First-principles data

According to DFT-r2SCAN, charge-compensated Gd/Ce co-doped polar orthorhombic Hf0.5Zr0.5O2 (Pca2_1) with Gd on 12.5% and Ce on 6.25% of cation sites and vacancies on 3.12% of O sites (fully relaxed Hf13Zr13Gd4Ce2O62 supercell, one special quasi-random structure) (remark: not checked against measurements; the polar phase is strongly distorted; a more distorted form of the stress-free polar phase is lower) has a bulk modulus (Voigt–Reuss–Hill average) of 204 GPa and an isotropic aggregate shear modulus, (GV + GR)/2 of 79 GPa.
At the r2SCAN+rVV10 level, monoclinic HfO2, space group P21/c, doped with aluminum (6.25% of cation sites) and containing 1.56% compensating oxygen vacancies (fully relaxed Hf30Al2O63 supercell, one special quasi-random structure) (remark: not checked against measurements) shows a bulk modulus (Voigt–Reuss–Hill average) of 198 GPa and an isotropic aggregate shear modulus, (GV + GR)/2 of 96 GPa.